DFT results

| formula | symmetry | method | remark | K0 [GPa] |
|---|---|---|---|---|
| Co5Pd | P4/mmm | MEAM (force field) | - | 216 |
| YNbN2 | Pnma | PBEsol | - | 230 |
| Y4SiAs2Se | I-4m2, No. 119 | MACE-MPA-0 (machine-learned potential) | - | 71 |
| La4MgCaSe5S | Pm, No. 6 | PET-OMat-S (machine-learned potential) | - | 60 |
| GaIn2Al5Sb4As4 | P1, No. 1 | SevenNet-l3i5+D3(BJ) (machine-learned potential) | - | 56 |
| HfZr3P3O | Immm | MACE-MPA-0 (machine-learned potential) | - | 113 |
| Zr4Se7S | R3m, No. 160 | PBEsol | - | 39 |
| Rb2PbCd2Se4 | C2/m | PET-OMAD-S+D3(BJ) (machine-learned potential) | - | 30 |
| MgZnBiSbN4 | Pc | MACE-MPA-0+D3(BJ) (machine-learned potential) | doubtful: it relaxed to a cell whose proportions differ from the given one's by over 8% | 123 |
| Pd2Ba2Se3S | Pm, No. 6 | PET-OMat-S+D3(BJ) (machine-learned potential) | - | 40 |
| Au3AgSn3 | R-3 | PET-MAD-S 1.6 (machine-learned potential) | - | 65 |
| Y4P3Sb | Cmmm, No. 65 | PET-MAD-S 1.6 (machine-learned potential) | - | 76 |
| Zr3Ca2O8 | C2/m, No. 12 | SevenNet-l3i5 (machine-learned potential) | - | 108 |
| Hf2ZrNbN4 | P-6m2 | PET-MAD-S 1.6 (machine-learned potential) | - | 231 |
| AuPdTi3Zr | I4/mmm, No. 139 | PET-OMat-S (machine-learned potential) | doubtful: it relaxed to a cell whose proportions differ from the given one's by over 8% | 125 |
| In5GaSe3S3 | P3m1 | MACE-MPA-0+D3(BJ) (machine-learned potential) | - | 29 |
| GaIn3Rh4Zr4 | Imm2, No. 44 | PBEsol | - | 145 |
| GaGeSe | R-3m, No. 166 | rVV10 | - | 37 |
| Ga6N2As3Sb | Pmm2, No. 25 | PET-OMat-S (machine-learned potential) | - | 72 |
| AlCoTi | P-62m, No. 189 | PET-OMat-S (machine-learned potential) | - | 144 |
| NbK3O2SeS | Cm, No. 8 | PBEsol | - | 15 |
| PbSr3O4 | Pm-3m, No. 221 | PBEsol | - | 96 |
| Pd2CrV5 | P-4m2, No. 115 | PBEsol | - | 202 |
| HgCd3Se3S | Amm2, No. 38 | Stillinger-Weber (force field) | - | 56 |
| Al2Ti8C3N3 | P3m1, No. 156 | PET-OMat-S (machine-learned potential) | - | 178 |
| Cr3Rh7 | C2/m | PBEsol | not the ground state | 257 |
| NbZrCN | P3m1, No. 156 | HSE06 | - | 279 |
| PtPdSi | P4/nmm, No. 129 | PBEsol | - | 202 |
| ZnZr2C | Cmcm, No. 63 | PET-OMAD-S (machine-learned potential) | - | 125 |
| Ni2CaSiAs | I4mm, No. 107 | PBEsol | - | 111 |
| Al2BaPo4 | I422, No. 97 | PET-MAD-S 1.6 (machine-learned potential) | - | 22 |
| Hf8B5C3 | I4/mmm, No. 139 | MACE-MPA-0 (machine-learned potential) | - | 194 |